Calculated properties

[the study of adsorption in HSE06+D4 (starting from r2SCAN+rVV10's structures)] trigonal Bi4As2Se3 in #164, (0001) face: adsorption energy of hydrogen from HSE06 with the D4 dispersion correction = 0.97 eV
[the study of adsorption in HSE06+D4 (starting from r2SCAN's structures)] orthorhombic In2(TeO3)3 in #62, (100) face: adsorption energy of hydrogen from HSE06 with the D4 dispersion correction = 0.48 eV
[the study of adsorption in HSE06+D4 (starting from r2SCAN+rVV10's structures)] MgGeAs2 in I-42d, (110) surface: adsorption energy of hydrogen from HSE06 with the D4 dispersion correction = 0.04 eV
[the study of adsorption in HSE06+D4 (starting from r2SCAN's structures)] rhombohedral HfNb3C4 in #166, (01-18) face: adsorption energy of hydrogen from HSE06 with the D4 dispersion correction = -0.14 eV
[the study of adsorption in HSE06+D4 (starting from r2SCAN's structures)] CaPt3As in P4/nmm, (201) surface: adsorption energy of hydrogen from HSE06 with the D4 dispersion correction = -0.79 eV, adsorption energy of sulfur from HSE06 with the D4 dispersion correction = -2.26 eV, hydrogen adsorption energy minus sulfur adsorption energy using HSE06 with the D4 dispersion correction = 1.48 eV
[the study of adsorption in HSE06+D4 (starting from r2SCAN's structures)] 1T-ZrS2 in P-3m1, (0001) surface, slab: large (remark: at this coverage): adsorption energy of hydrogen from HSE06 with the D4 dispersion correction = 0.92 eV, hydrogen adsorption energy minus nitrogen adsorption energy using HSE06 with the D4 dispersion correction = -0.786 eV
[the study of adsorption in HSE06+D4 (starting from r2SCAN's structures)] orthorhombic LiRh3 in #44, (010) face: adsorption energy of hydrogen from HSE06 with the D4 dispersion correction = -1.23 eV
[the study of adsorption in HSE06+D4 (starting from r2SCAN's structures)] orthorhombic Tb3PSe2 in #71, (010) face: adsorption energy of hydrogen from HSE06 with the D4 dispersion correction = 0.20 eV